Calculated properties

Calculations on a gain peak (mostly the scissor of PH2 bonded to Si) in the infrared difference spectrum (after less before, reacting groups only, field normal to the surface, 20 cm-1 line width) of the step PH3(g) → PH2* + H* (at an adatom and the nearest rest atom (bare Si and bare Si)) on clean Si(111)-2×2 with adatoms (slab model with a cell area of 1.5 nm²) with r2SCAN+rVV10 (remark: not checked against measurements; this method's intensities are noisy on Si and Ge, and weak ones by twofold or more; the product may have lower forms) yield an IR intensity increase ΔI per cell, as one line of the same peak height of 1.7 km/mol. With r2SCAN+rVV10, we obtain for a gain peak (mostly the antisymmetric C-H stretch of CH3 bonded to N; the higher in wavenumber of 2 such) in the infrared difference spectrum (after less before, reacting groups only, field normal to the surface, 20 cm-1 line width) of the step O-H* + SiMe2(NMe2)2 → O-SiMe(NMe2)2* + CH4 on hydroxylated α-cristobalite SiO2(101) (single silanols, 4.9 OH/nm²) (slab model with a cell area of 1.6 nm²) (remark: not checked against measurements; the product may have lower forms) an IR intensity increase ΔI per cell, as one line of the same peak height of 11 km/mol. With r2SCAN+rVV10, we obtain for a gain peak (mostly the antisymmetric N-H stretch of hydrogen-bonded NH2 bonded to Hf and Si) in the infrared difference spectrum (after less before, reacting groups only, field normal to the surface, 20 cm-1 line width) of the step N-H* + Hf(OMe)4 → N-Hf(OMe)3* + MeOH on (0001) surface of β-Si3N4 bearing 6.0 NH2 and 6.0 NH per square nanometer (slab model with a cell area of 1.5 nm²) (remark: not checked against measurements; the product may have lower forms) an IR intensity increase ΔI per cell, as one line of the same peak height of 19 km/mol.